{"formula": "Zr-Cu-Ga compound ZrCu2Ga", "sg": "Fm-3m", "case": "uniaxial strain ε = -0.75% along [111]", "xc": "SCAN+rVV10", "density of states within about 0.2 eV of the Fermi level [states/eV per atom]": 0.269, "mean Fermi velocity [10⁵ m/s]": 8.182, "energy relative to the unstrained cell [meV/atom]": -0.200, "uniaxial stress, positive in tension [GPa]": -0.582}
{"formula": "Sc2TiO (scandium titanium oxide)", "sg": "P6_3/mmc", "xc": "hybrid DFT (HSE06)", "density of states within about 0.2 eV of the Fermi level [states/eV per atom]": 0.572}